diamond cubic Si in Fd-3m, cubic, complex formed by Ni at an interstitial site and Ga on a lattice site (Ni(i)–Ga(Si)), global-minimum configuration found for each charge state by r²SCAN -> relaxation volume of the defect with charge -1, electron chemical potential at the VBM 6.0 Å³, relaxation volume at charge -1, Fermi level at the bottom of the conduction band 8.9 Å³, sensitivity of the defect formation energy to biaxial tensile strain in the (001) plane, charge state -1, electron chemical potential at the VBM -46 meV/%, minimum ∂E_form/∂ε over orientations, uniaxial tension along [110] with lateral relaxation, charge state -1, Fermi level at Ev -27 meV/%, max ∂E_form/∂ε for [110] uniaxial stress, tension positive, maximum taken over orientations, charge state q = -1, εF = VBM -16 meV/%
CuAu-I ordered InGaAs2 in P-4m2, Nb on Ga's site, an ordered alloy, in its lowest form at each charge by DD-r2SCAN (remark: not checked against measurements) -> defect relaxation volume for q = 0 8.2 Å³, strain derivative of the formation energy in charge state 0 under tensile biaxial strain in the (001) plane -50 meV/%, ∂E_f/∂ε under uniaxial stress along [100] (tetragonal cell, tensile ε positive), q = 0 -24 meV/%
ZrSiO4 in I41/amd, interstitial In, in the lowest form on its migration path by r²SCAN (remark: a rival form or path lies close; not checked against measurements) -> relaxation volume of the defect with charge +3, electron chemical potential at the VBM 18.3 Å³, relaxation volume at charge +3, Fermi level at the bottom of the conduction band 31.6 Å³
hexagonal Ti2AlN in P6_3/mmc, hexagonal, Cl(i) migration, highest saddle for in-plane diffusion in (001), Cl coordinated by 3 Al, 3 Ti and 1 N by r²SCAN (remark: rough, from a coarse k-mesh) -> relaxation volume 14.2 Å³
trigonal Ni2Al3 in P-3m1, trigonal, bound B–vacancy pair, with the vacancy on the Al site,, most stable Al vacancy site, B with 6 Ni and 6 Al neighbors by r²SCAN (remark: rough, from a coarse k-mesh) -> relaxation volume -9.3 Å³
orthorhombic Si2N2O in Cmc2_1, orthorhombic, Bi-on-Si substitution (BiSi), global-minimum configuration found for each charge state by r²SCAN (remark: not checked against measurements) -> defect relaxation volume for q = 0 14.2 Å³
4H-SiC, complex formed by a S-on-C substitution and a B-on-Si substitution (SC–BSi), global-minimum configuration found for each charge state by HSE06 (remark: not checked against measurements) -> defect relaxation volume for q = 0 3.0 Å³, strain derivative of the formation energy in charge state 0 under tensile biaxial strain in the (001) plane -56 meV/%, strain sensitivity of the defect formation energy under [100] uniaxial tensile stress, signed minimum over orientations (q = 0) -26 meV/%, dE_f/dε for uniaxial stress ∥ [100] (ε > 0 in tension, q = 0, max. over orientations) -14 meV/%
monoclinic HfO2 in P2_1/c, monoclinic, complex formed by a Ta-on-Hf substitution and a Mg-on-Hf substitution (TaHf–MgHf), global-minimum configuration found for each charge state by HSE06 (remark: not checked against measurements) -> relaxation volume of the defect with charge -2, electron chemical potential at the VBM -0.2 Å³, relaxation volume at charge -2, Fermi level at the bottom of the conduction band -0.4 Å³
θ-Al2O3 in C2/m, monoclinic, complex formed by a Mg-on-Al substitution and a F-on-O substitution (MgAl–FO), global-minimum configuration found for each charge state by DD-r2SCAN (remark: not checked against measurements) -> relaxation volume of the defect with charge -2, electron chemical potential at the VBM 9.7 Å³, relaxation volume at charge -2, Fermi level at the bottom of the conduction band -4.8 Å³, sensitivity of the defect formation energy to biaxial tensile strain in the (001) plane, charge state -2, electron chemical potential at the VBM -123 meV/%, strain sensitivity of the charged-state formation energy at the VBM, q = -2, uniaxial tensile stress along [100], signed per unit tensile strain -18 meV/%
θ-TaN in P-6m2, Pt on Ta's site next to a vacancy of Ta, in the lowest form on its migration path by RPBE (remark: not checked against measurements) -> relaxation volume -0.6 Å³
rhombohedral LaAlO3, Ti-on-Al substitution (TiAl), global-minimum configuration found for each charge state by DD-r2SCAN (remark: rough, as the host's stress is far from linear; not checked against measurements) -> relaxation volume of the defect with charge +1, electron chemical potential at the VBM 5.5 Å³, relaxation volume at charge +1, Fermi level at the bottom of the conduction band 4.2 Å³, sensitivity of the defect formation energy to biaxial tensile strain in the (001) plane, charge state +1, electron chemical potential at the VBM -120 meV/%, strain sensitivity of the charged-state formation energy at the VBM, q = +1, uniaxial tensile stress along [100], signed per unit tensile strain -28 meV/%
bixbyite In2O3 in Ia-3, Sn on In's site next to interstitial F, in its lowest form at each charge by DD-r2SCAN (remark: not checked against measurements) -> defect relaxation volume for q = 0 3.7 Å³, lowest (most negative or least positive) strain derivative of the formation energy among defect orientations, (001) biaxial tension, q = 0 -52 meV/%, max. slope of formation energy vs. (001) biaxial tensile strain across orientational variants of the defect, charge 0 -33 meV/%, strain sensitivity of the defect formation energy under [110] uniaxial tensile stress, signed minimum over orientations (q = 0) -48 meV/%, dE_f/dε for uniaxial stress ∥ [110] (ε > 0 in tension, q = 0, max. over orientations) 19 meV/%
tetragonal Ru2Al3 in I4/mmm, tetragonal, Ar(i) migration, at the highest-energy saddle point for 3D diffusion, Ar coordinated by 4 Al and 2 Ru by r²SCAN (remark: rough, from a coarse k-mesh) -> relaxation volume 27.7 Å³
hexagonal MoP in P-6m2, hexagonal, bound F–vacancy pair, with the vacancy on the Mo site,, F with 2 Mo and 4 P neighbors by r²SCAN (remark: rough, from a coarse k-mesh) -> relaxation volume 3.8 Å³
ordered Hf0.5Zr0.5O2 in Pc, monoclinic, complex formed by a vacancy on the O sublattice and a Mg-on-Hf substitution (VO–MgHf), ordered alloy, ground-state structure in each charge state by HSE06 (remark: not checked against measurements) -> relaxation volume of the defect with charge -1, electron chemical potential at the VBM 0.5 Å³, relaxation volume at charge -1, Fermi level at the bottom of the conduction band -1.3 Å³
zinc blende AlAs, complex formed by a vacancy on the As sublattice and a N-on-As substitution (VAs–NAs), at the global minimum of its migration energy profile by r²SCAN (remark: not checked against measurements) -> relaxation volume of the defect with charge -1, electron chemical potential at the VBM -56.2 Å³, relaxation volume at charge -1, Fermi level at the bottom of the conduction band -53.0 Å³